We ran LDA on the (11-20) surface of CaAl2Si2-type BaMg2As2 (space group P-3m1) (8.9 Å film) and found that its ionization energy is 4.0 eV.
When GaHRbSb (112̄0) (space group P3m1, trigonal) (4.4 Å thick) is calculated with HSE06, the ionization energy is 4.2 eV.
When K₂Mg₂O₇Si₂ (101̄0) (space group P3̄1m, trigonal) (4.4 Å thick) is calculated with r²SCAN, the ionization energy is 4.4 eV.
When a (112̄0)-oriented surface of potassium thallium gold telluride KTlAu₂Te₂ (space group P3̄m1, trigonal) (9.3 Å thick) is calculated with HSE06, the ionization energy is 4.9 eV.
When BrHOSr (010) (space group C2/m, monoclinic) (6.4 Å thick) is calculated with PBEsol, the ionization energy is 5.7 eV.
When CClGd₂ (112̄0) (space group R3̄m, rhombohedral) (3.6 Å thick) is calculated with r²SCAN, the ionization energy is 3.0 eV.
We ran r2SCAN+rVV10 on a sheet of Se₂Te and found that its ionization energy is 5.8 eV.
We ran PBEsol on ClKMoO₅P (100) (space group P4/nmm, tetragonal) (9.7 Å thick) and found that its ionization energy is 5.0 eV.
We ran HSE06 on As₂Ga₃P (010) (space group Cc, monoclinic) (17.8 Å thick) and found that its ionization energy is 5.4 eV.
When a (112̄0)-oriented surface of sodium fluoride NaF₃ (space group R3̄m, rhombohedral) (3.7 Å thick) is calculated with HLE17, the ionization energy is 11.0 eV.
When the (100) surface of AgBGeO4 (space group I-4) (9.7 Å film) is calculated with r²SCAN, the ionization energy is 5.5 eV.
We ran HSE06 on Ge₂Si (100) (space group P2₁, monoclinic) (film thickness: 11.7 Å, termination: H) and found that its ionization energy is 5.2 eV.